Calculated properties

* molybdenum (110) (clean starting surface, added chlorine coverage 4.8 nm⁻²), recoil ejection of MoCl2 from the surface, collective kick of the MoCl2 unit (shared ligands in) along the surface normal, outward, 10 Mo–Mo and 4 Cl–Mo bonds to the surface, Mo at −1.82 Å relative to the highest atom, 0.84 nm² cell, 0 K, one 9.885 eV trajectory: r2SCAN molecular dynamics MoCl2 kinetic energy perpendicular to the surface at 16.05 fs 8.30 eV, MoCl2 kinetic energy perpendicular to the surface at 33.48 fs 5.97 eV, MoCl2 kinetic energy perpendicular to the surface at 55.82 fs 4.14 eV, MoCl2 kinetic energy perpendicular to the surface at 77.63 fs 3.04 eV, MoCl2 kinetic energy perpendicular to the surface at 108.65 fs 1.95 eV, MoCl2 kinetic energy perpendicular to the surface at 148.84 fs 1.06 eV